{"formula": "Li3SbO4", "sg": "P-43n", "xc": "PBEsol", "effective mass of electrons [m_0]": 0.50}
{"formula": "Ca2VN3", "sg": "No. 15", "xc": "PBEsol", "remark": "without LO-TO splitting", "highest Γ-point phonon frequency [cm^-1]": 763}